Computed values

When the MoI4/CH3CH(CH3)OH thermal ALD process for Mo on Mo(110) (doses: 10 Pa for 2 s then 100 Pa for 10 s, with 5 s purges) is calculated with a mean-field microkinetic model on optB88-vdW//rev-vdW-DF2 (worse than guessing on published processes) (remark: this model missed its lab check; no growth of Mo, with solid MoI2 favoured; that may be false, as this functional puts deposition too far uphill), the net Mo growth per cycle (100 °C) is 0.00 atoms/nm².